- Si(001)-(2×1) slab with the remaining surface sites passivated by hydrogen, gain peak (mostly the Si-H stretch of SiH bonded to Ge and two Si) in the infrared difference spectrum (after less before, reacting groups only, field normal to the surface, 20 cm-1 line width) of the step Si2H6(g) → Si2H5* + H* (at the two atoms of one dimer (bare Si and bare Ge)), 2.4 nm² surface cell: r2SCAN+rVV10 (remark: the product may have lower forms) harmonic normal-mode frequency 2156 1/cm
- Q³ α-cristobalite SiO2(101) surface (4.9 SiOH nm⁻²), band of the symmetric Ru-C stretch of CH bonded to two C and Ru (one mode per cell) at the reacting site after the step O-H* + Ru(EtCp)(dmpd) → O-Ru(EtCp)* + Hdmpd (dmpd = 2,4-dimethylpentadienyl), 1.6 nm² surface cell: PBEsol (remark: such values missed their lab check in r2SCAN+rVV10; the product may have lower forms; less sure, as it couples to atoms that were held) harmonic normal-mode frequency 450 1/cm